crystal; space group; theory; longest Re–X distance (X = first-shell neighbor) [angstrom]
ReMo₃S₆Te₂; Imm2, orthorhombic; r2SCAN+D3(BJ); 2.407